Simulation summary

| Formula | Space group | Functional | Formation energy from the elements [eV per atom] |
|---|---|---|---|
| NaCu4SeS3 | P3m1 | PET-OMat-S (machine-learned potential) | -0.36 |